DFT results

inward transport of nitrogen atoms at the (111)-oriented iridium surface, 10.3 N/nm² adlayer (6/cell), weakest-bound atom, subsurface ≤ 2.15 Å deep → 2.15–4.3 Å deep, most stable site of each range, rest on the surface
functional: BEEF-vdW on rescaled rev-vdW-DF2 geometries
remark: not checked against measurements
overall energy barrier without zero-point correction: 2.00 eV

F diffusion into the stepped Mo(321) surface, starting at the energetically preferred surface site and ending at the preferred site in the first 2.15 Å below the surface, 1.8 F atoms/nm²
functional: r2SCAN+rVV10 on rescaled rev-vdW-DF2 geometries
remark: not checked against measurements
overall energy barrier without zero-point correction: 5.92 eV

α-cristobalite SiO2(101) terminated by 4.9 non-geminal single silanol groups per nm², reaction O-H* + Sn(tBu)(NMe2)3 → O-Sn(tBu)(NMe2)2* + HNMe2 (first ligand exchange), surface cell area 1.63 nm²
functional: rev-vdW-DF2//r2SCAN+rVV10
remark: r2SCAN+rVV10 missed its lab check on barriers; no saddle was found; the barrier from the intact adsorbed state is unknown
max(Ej − Ei) over all states i and later states j of the reaction path, including the desorbed state: 0.32 eV

near-surface outward diffusion of atomic O in the Si-terminated CoSi2(111) slab, 2.0 O nm⁻², initial state: lowest-energy site 2.58–5.16 Å deep, final state: lowest-energy site ≤ 2.58 Å deep
functional: RPBE on rescaled rev-vdW-DF2 geometries
remark: not checked against measurements; the thin clean slab is slightly more stable with its upper planes slid
overall energy barrier without zero-point correction: 0.90 eV

fluorinated m-ZrO2(-111) with 18.0 F/nm², ligand transfer F* + TiCl4 → Cl* + TiFCl3, which hands Cl to a top Zr atom (originally bonded to 5 F and 3 O), surface unit cell of 1.33 nm²
functional: ωB97M-V//r2SCAN+rVV10
remark: r2SCAN+rVV10 missed its lab check on barriers; a higher saddle may lie on the way; a lower path may exist; other bonds change too; the product has a lower form; the starting site has a lower form; the surface is metastable, as it has a lower form
largest cumulative energy rise from any state to a later one on the reaction and desorption pathway: 2.05 eV

Cl-covered Si(001)-2×1, reaction Si2H6(g) + Cl* → SiH3* + SiH3Cl(g) (exchange with a surface group; the two bonds swap partners) at a surface Ge atom next to Si, 2.36 nm² cell
functional: r2SCAN+rVV10
remark: not checked against measurements; includes a rearrangement after desorption
max(Ej − Ei) over all states i and later states j of the reaction path, including the desorbed state: 2.12 eV

Nb(110) whose terrace holds 0.8 F atoms per nm², etch step *NbF2 + *F → NbF3(g) (the Nb is an adatom, and takes F from the terrace), surface unit cell of 1.23 nm²
functional: rev-vdW-DF2//r2SCAN+rVV10
remark: not checked against measurements; the open-shell product is less sure
largest cumulative energy rise from any state to a later one on the reaction and desorption pathway: 4.22 eV

H/4H-SiC(0001) at a coverage of one H on every surface Si site, etch step (*C)3SiH + F(g) → (*C)3Si• + HF(g) (F• taking H), 0.98 nm² supercell
functional: rev-vdW-DF2//r2SCAN+rVV10
remark: r2SCAN+rVV10 missed its lab check on barriers; a lower path may exist; no saddle was found; on the hexagonally stacked one of this polytype's two terraces; semilocal DFT tends to lower or remove radicals' barriers
max(E_later − E_earlier) over all pairs of states on the reaction pathway, desorption included: 0.20 eV

inward transport of hydrogen atoms at the (100)-oriented rhodium surface, 1.7 H atoms/nm², from the lowest-energy site within 2.15 Å below the surface to the lowest-energy site at a depth of 2.15–4.3 Å
functional: r2SCAN+rVV10 on rescaled rev-vdW-DF2 geometries
overall energy barrier without zero-point correction: 0.38 eV

inward transport of oxygen atoms at the (0001)-oriented ruthenium surface, 5.2 O/nm² adlayer (3/cell), weakest-bound atom, subsurface ≤ 2.15 Å deep → 2.15–4.3 Å deep, most stable site of each range, rest on the surface
functional: RPBE on rescaled rev-vdW-DF2 geometries
remark: not checked against measurements
overall energy barrier without zero-point correction: 2.00 eV

RuAl(110) with a terrace Br coverage of 4.0 nm⁻², etch step *AlBr + *Br → AlBr2(g) (the Al is an adatom, and takes Br from the terrace), surface unit cell of 1.00 nm²
functional: RPBE//r2SCAN+rVV10
remark: not checked against measurements; its electronic state is in doubt; other bonds change too; r2SCAN+rVV10's magnetism here may be an artefact; the open-shell product is less sure; the saddle may be that of another motion
largest cumulative energy rise from any state to a later one on the reaction and desorption pathway: 2.91 eV

(2×1)-reconstructed Si(100) carrying one H on every dimer atom, etch step (*Si)2SiCl2 → the surface without it + SiCl2(g) (SiCl2 leaving; once the site has reacted with 1 HCl), surface unit cell of 1.18 nm²
functional: rev-vdW-DF2//r2SCAN+rVV10
remark: r2SCAN+rVV10 missed its lab check on barriers; a spin crossing wasn't calculated; the saddle may be that of another motion
largest cumulative energy rise from any state to a later one on the reaction and desorption pathway: 2.99 eV

outward migration of boron at the Al/Sc-terminated (111) surface of Al3Sc, 1.1 at./nm² of B, subsurface-to-surface migration between the most stable sites, starting depth up to 2.15 Å
functional: RPBE on rescaled rev-vdW-DF2 geometries
remark: not checked against measurements; a host atom moved far off its site
overall energy barrier without zero-point correction: 0.79 eV

inward N diffusion at Al-terminated θ-CuAl2(001), 1.4 N atoms/nm², from the lowest-energy site within 2.15 Å below the surface to the lowest-energy site at a depth of 2.15–5 Å
functional: BEEF-vdW on rescaled rev-vdW-DF2 geometries
remark: not checked against measurements
overall energy barrier without zero-point correction: 0.78 eV

inward diffusion of F at the Si-terminated NiSi2(111) surface, 2.0 F atoms/nm², from its most stable site on the surface to that up to 2.58 Å deep
functional: r2SCAN+rVV10 on rescaled rev-vdW-DF2 geometries
remark: not checked against measurements; a whole plane shifted sideways, so it may depend on the slab's size; a lower route may have been missed
overall energy barrier without zero-point correction: 4.96 eV

(0001)-oriented LaF3 surface, ligand transfer F* + Si(CH3)4 → CH3* + SiF(CH3)3, which hands CH3 to a top La atom (originally bonded to 9 F), surface unit cell of 1.33 nm²
functional: rev-vdW-DF2//r2SCAN+rVV10
remark: r2SCAN+rVV10 missed its lab check on barriers; includes a rearrangement after desorption
largest cumulative energy rise from any state to a later one on the reaction and desorption pathway: 2.13 eV

inward migration of H at the Al3Ti(110) surface with Al termination, starting at the energetically preferred surface site and ending at the preferred site in the first 2.15 Å below the surface, 1.4 H atoms/nm²
functional: r2SCAN+rVV10 on rescaled rev-vdW-DF2 geometries
remark: not checked against measurements
overall energy barrier without zero-point correction: 0.55 eV

fluorinated m-HfO2(-111) with 18.3 F/nm², ligand transfer F* + AlCl(CH3)2 → CH3* + AlFCl(CH3), which hands CH3 to a top Hf atom (originally bonded to 5 F and 3 O; already with 1 CH3 in place of as many F), surface unit cell of 1.31 nm²
functional: ωB97M-V//r2SCAN+rVV10
remark: r2SCAN+rVV10 missed its lab check on barriers; a higher saddle may lie on the way; a lower path may exist; a surface atom is also pulled from its site; the barrier may be largely the molecule's release from another site; the product has a lower form; the starting surface has a lower form; the surface is metastable, as it has a lower form
largest cumulative energy rise from any state to a later one on the reaction and desorption pathway: 2.87 eV

W(110) whose terrace holds 0.9 F atoms per nm², etch step *WF + *F → WF2(g) (the W is an adatom, and takes F from the terrace), surface unit cell of 1.13 nm²
functional: RPBE//r2SCAN+rVV10
remark: not checked against measurements; its electronic state is in doubt
largest cumulative energy rise from any state to a later one on the reaction and desorption pathway: 5.22 eV

H diffusing outward at the Si-terminated (111) surface of TiSi2 in the C54 structure, axes a < b < c, the most weakly bound atom of an adsorbed layer of 10.3 H atoms/nm² (7 per cell), with the others left on the surface, from its most stable site 2.15 to 4.3 Å deep to that up to 2.15 Å deep
functional: RPBE on rescaled rev-vdW-DF2 geometries
remark: not checked against measurements; the clean surface is partly reconstructed; the shallow and deep sites lie at nearly one depth; the layer reconstructs the surface, and other reconstructions may be lower
overall energy barrier without zero-point correction: 0.11 eV